Computed values

formula; space group; system; functional; remark; mean electron effective mass [electron masses]
alpha-oxygen (O); -; -; HISS; -; 1.97
monoclinic AgAlSTe; C2; C2-ordered; DFT (PBEsol); -; 0.17
trigonal ordered Mg0.5Hg0.25Cd0.25Se; P3; -; DFT (PBEsol); -; 0.08
C28H12F4N4O2S2; P-1; at 2 GPa; r2SCAN+D3(BJ); doubtful: the cell isn't fully relaxed; 1.43
triclinic ordered Cs0.5Rb1.5Cd2OS2; P1; keeping the CsRb3Cd4O2Se4 lattice; DFT (PBEsol); -; 0.24
rhombohedral ordered Mg0.5Zn0.5Se; R3m; -; DFT-LDA; -; 0.12
triclinic Pb5GeO8; P-1; -1% biaxial strain parallel to (001); rev-vdW-DF2; doubtful; 1.45
monoclinic ordered Ba0.25Ca0.75GeO3; Pm; -1.2% biaxial strain parallel to (100); DFT (PBEsol); -; 0.41
tetragonal Pb2Hg2ZnSe5; I-4m2; -; DFT (PBEsol); doubtful; 0.27
orthorhombic AgHgSI; Pmma; +0.8% biaxial strain parallel to (001); LMBJ; -; 0.37
LaTaO4; Pbca; -1.2% biaxial strain in the (001) plane; DFT (PBEsol); -; 0.51
tetragonal Ag2Li2TiS4; I-42m; -; DFT-LDA; -; 1.34
M-type lutetium tantalate; -; -1% biaxial strain parallel to (001); SOGGA11; -; 1.62
monoclinic RbLiTeBr4Cl2; C2; keeping the CsLiTeBr4Cl2 lattice; HSE06 hybrid DFT; -; 1.81
C6H16Al2Cl4N2; P-1; at 1.5 GPa; rVV10; -; 0.92
monoclinic AgH4C2N3O2; P21/c; -; rVV10; -; 1.55
monoclinic In2Sc3AlN6; Pm; -; LAK; -; 0.56
YAl2GaN4; Cmmm; on the lattice of ScAl2GaN4; r2SCAN meta-GGA; -; 0.43
Ga3AlN3P; R3m; -; rMGGAC; -; 0.21
zincblende aluminum nitride; -; at a pressure of 9 GPa; DFT (PBEsol); -; 0.36
C6H8B2O4; P-1; -; r2SCAN+D3(BJ); -; 1.34
triclinic HZn2PSe5; P-1; -; PBEsol+D3; doubtful; 1.21
CaAg2Se2; P-3m1; -; DFT (PBEsol); -; 0.08
rhombohedral NaLaIn2I6; R3; -; HSE06 hybrid DFT; -; 1.61
monoclinic GeSi13; Cm; ε_[010] = -0.8%, uniaxial; r2SCAN meta-GGA; -; 0.26
trigonal LiCaLuF6; P3; ε_[1-100] = +0.8%, uniaxial; r2SCAN meta-GGA; doubtful: the differences between the cells may be largely numerical noise or rounding; 0.58
tetragonal YScCu2O2Se2; P4mm; -; WC; -; 1.90
monoclinic ordered KFeAl0.5Ga0.5H6; C2; +3% biaxial strain parallel to (001); r2SCAN meta-GGA; -; 1.36
triclinic C16H48Ge4Tl2P2; P-1; -; r2SCAN+rVV10; -; 0.54
rhombohedral SrB2S4; R-3; -; DFT (PBEsol); -; 1.20
rhombohedral C4Cl3CoO4Pb; R3; -; r2SCAN+D3(BJ); -; 2.34
tetragonal BaAl2HfO6; I-42m; -; DFT (PBEsol); -; 1.75